Simulation summary

Calculations on an O atom (in BCl3HHfO2; bonded to B and Hf; accepting an H bond from O) of the adsorbed product of the step B-O-H* + HfCl4 → B-O-HfCl3* + HCl (earlier: BCl3 binds at O-H and loses Cl as HCl, then H2O replaces the grafted group's Cl with OH, releasing HCl (twice)) on (101) face of alpha-cristobalite SiO$_2$ carrying 4.9 hydroxyls per square nanometre as single silanols (surface coverage 0.61 nm⁻²) with r²SCAN+rVV10 (remark: the product may have lower forms) yield a bond length d(O-B) of 1.35 Å, a bond length d(O-Hf) of 2.05 Å, a H···acceptor distance of the hydrogen bond accepted from O of 1.78 Å and a vertical distance above the highest heavy atom of the adsorbate-free surface of 1.1 Å.